Q: What does HSE06 give for K3PuV2O8 [P-3m1]?
A: The calculated E_g^dir is 2.29 eV.

Task: estimate the r2SCAN result for Au2NiLa6N [P2_1/c].
Answer: mean Bader charge on lanthanum atoms 1.21 e, mean Bader charge on nickel atoms -1.44 e, mean Bader charge on gold atoms -1.98 e and mean Bader charge on nitrogen atoms -1.83 e

Task: estimate the r2SCAN result for GaNi3Y2 [P6_3/mmc].
Answer: N(E_F) 0.69 per eV per atom

Q: What does r2SCAN give for Bi3Pd5Ba [Cmcm]?
A: The average Bader volume per Ba atom is 29.5 Å³, the average Bader volume per Pd atom is 20.9 Å³ and the average Bader volume per Bi atom is 25.6 Å³.

Q: What does r2SCAN give for Zn3AuCu2 [Cmmm]?
A: The Cu–Zn nearest-neighbor distance is 2.54 Å and the Au–Zn nearest-neighbor distance is 2.64 Å.

Q: What does r2SCAN give for InMn8Zr3 [P3m1]?
A: The mean Bader charge on zirconium atoms is 1.18 e, the mean Bader charge on manganese atoms is -0.40 e and the mean Bader charge on indium atoms is -0.30 e.

Q: What does r2SCAN give for CoZr6Sb2 [P-62m]?
A: The interband imaginary permittivity ε″ at 3 eV is 14 and the interband imaginary permittivity ε″ at 5 eV is 10.

Task: estimate the r2SCAN result for SnNi9Mn2 [P4/mmm].
Answer: net spin moment 0.99 μB per atom